Task: estimate the ωB97M-V/SMD//B3LYP-D4 result for the aqueous reaction CH3C(O)OOH + Si(GeH3)(SiH3)2(SiH2OH) → CH3COOH + Si(GeH3)(SiH3)2(OSiH2OH) (undissociated molecules at 1 mol/L in pure water, no explicit solvent) (remark: checked against only a few measurements).
Answer: reaction Gibbs energy Δ<sub>r</sub>G at 25 °C -502.3 kJ mol⁻¹ and ΔE<sub>elec</sub> of reaction -509.8 kJ mol⁻¹

Q: What does r²SCAN-D4/SMD//B3LYP-D4 give for the process H<sub>2</sub>O<sub>2</sub> + Ga(OH)<sub>2</sub>(PH<sub>2</sub>)(H<sub>2</sub>O) → H<sub>2</sub>O + Ga(OH)<sub>2</sub>(OPH<sub>2</sub>)(H<sub>2</sub>O) in the aqueous phase (undissociated molecules at 1 mol/L in pure water, no explicit solvent) (remark: checked against only a few measurements)?
A: The reaction Gibbs energy Δ<sub>r</sub>G at 25 °C is -328.5 kJ mol⁻¹.

Task: estimate the ωB97M-V/C-PCM//B3LYP-D4 result for the aqueous reaction HOOCCOOH + Ga(OH)2(OGa(OH)2(H2O))(H2O) → Ga(OH)2(OC(O)(C(O)(OH)))(H2O) + Ga(OH)3(H2O) (undissociated molecules at 1 mol/L in pure water, no explicit solvent) (remark: checked against only a few measurements).
Answer: reaction Gibbs energy Δ<sub>r</sub>G at 25 °C 20.2 kJ mol⁻¹

Task: estimate the DLPNO-CCSD(T)/CBS//B3LYP-D4 plus ωB97M-V/SMD solvation result for the process H<sub>2</sub>O + Zr(OH)<sub>3</sub>(NHZrF<sub>3</sub>) → Zr(OH)<sub>3</sub>(NH<sub>2</sub>) + ZrF<sub>3</sub>(OH) in the aqueous phase (undissociated molecules at 1 mol/L in pure water, no explicit solvent) (remark: checked against only a few measurements).
Answer: reaction Gibbs energy Δ<sub>r</sub>G at 25 °C -77.4 kJ mol⁻¹

Q: What does ωB97M-V/SMD//B3LYP-D4 give for the aqueous process yielding Si(CH<sub>3</sub>)(NH<sub>2</sub>)<sub>2</sub>(OP(O)(OH)<sub>2</sub>) + SiH<sub>3</sub>(NH<sub>2</sub>) from Si(CH<sub>3</sub>)(NH<sub>2</sub>)<sub>2</sub>(NHSiH<sub>3</sub>) + H<sub>3</sub>PO<sub>4</sub> (undissociated molecules at 1 mol/L in pure water, no explicit solvent) (remark: checked against only a few measurements)?
A: The reaction Gibbs energy Δ<sub>r</sub>G at 25 °C is -76.3 kJ mol⁻¹ and the ΔE<sub>elec</sub> of reaction is -87.2 kJ mol⁻¹.

Task: estimate the LC-ωPBE-D3(BJ)/SMD//B3LYP-D4 result for the aqueous reaction H2O + H14Si9 (SMILES [SiH2]1[SiH]2[SiH2][SiH]3[SiH2][SiH]1[SiH2][SiH]3[SiH2]2) → H14OSi9 (SMILES O[Si]12[SiH2][SiH]3[SiH2][SiH]([SiH2][SiH]1[SiH2]3)[SiH2]2) + H2 (undissociated molecules at 1 mol/L in pure water, no explicit solvent) (remark: checked against only a few measurements).
Answer: reaction Gibbs energy Δ<sub>r</sub>G at 25 °C -33.1 kJ mol⁻¹

Q: What does LC-ωPBE-D3(BJ)/SMD//B3LYP-D4 give for the process H<sub>2</sub>O + SiH<sub>2</sub>(GeH<sub>3</sub>)<sub>2</sub> → SiH<sub>2</sub>(OH)(GeH<sub>3</sub>) + GeH<sub>4</sub> in the aqueous phase (undissociated molecules at 1 mol/L in pure water, no explicit solvent) (remark: checked against only a few measurements)?
A: The reaction Gibbs energy Δ<sub>r</sub>G at 25 °C is -50.8 kJ mol⁻¹.

Task: estimate the ωB97M-V/SMD//B3LYP-D4 result for the process SiF(CH<sub>2</sub>SiH<sub>3</sub>)<sub>3</sub> + H<sub>2</sub>O → SiH<sub>3</sub>(CH<sub>3</sub>) + SiF(OH)(CH<sub>2</sub>SiH<sub>3</sub>)<sub>2</sub> in the aqueous phase (undissociated molecules at 1 mol/L in pure water, no explicit solvent) (remark: checked against only a few measurements).
Answer: reaction Gibbs energy Δ<sub>r</sub>G at 25 °C -97.0 kJ mol⁻¹ and ΔE<sub>elec</sub> of reaction -81.1 kJ mol⁻¹

Q: What does LC-ωPBE-D3(BJ)/SMD//B3LYP-D4 give for the aqueous reaction H2O2 + Si(OH)3(SiH3) → Si(OH)3(OOH) + SiH4 (undissociated molecules at 1 mol/L in pure water, no explicit solvent) (remark: checked against only a few measurements)?
A: The reaction Gibbs energy Δ<sub>r</sub>G at 25 °C is -89.7 kJ mol⁻¹.

Task: estimate the PBE0-D3(BJ)/SMD//B3LYP-D4 result for the reaction of B(OH)<sub>2</sub>(NHBH<sub>2</sub>) with H<sub>3</sub>PO<sub>4</sub> in aqueous solution to form BH<sub>2</sub>(NH<sub>2</sub>) and P(O)(OH)<sub>2</sub>(OB(OH)<sub>2</sub>) (undissociated molecules at 1 mol/L in pure water, no explicit solvent) (remark: checked against only a few measurements).
Answer: reaction Gibbs energy Δ<sub>r</sub>G at 25 °C -26.2 kJ mol⁻¹

Task: estimate the DLPNO-CCSD(T)/CBS//B3LYP-D4 plus ωB97M-V/SMD solvation result for the aqueous reaction H2O + Si(OH)2(CH2Cl)(OSiH3) → SiH3(OH) + Si(OH)3(CH2Cl) (undissociated molecules at 1 mol/L in pure water, no explicit solvent) (remark: checked against only a few measurements).
Answer: reaction Gibbs energy Δ<sub>r</sub>G at 25 °C 9.9 kJ mol⁻¹

Q: What does r²SCAN-D4/SMD//B3LYP-D4 give for the process H<sub>2</sub>O + Zr(OH)<sub>3</sub>(NH<sub>2</sub>) → NH<sub>3</sub> + Zr(OH)<sub>4</sub> in the aqueous phase (undissociated molecules at 1 mol/L in pure water, no explicit solvent) (remark: checked against only a few measurements)?
A: The reaction Gibbs energy Δ<sub>r</sub>G at 25 °C is -62.1 kJ mol⁻¹.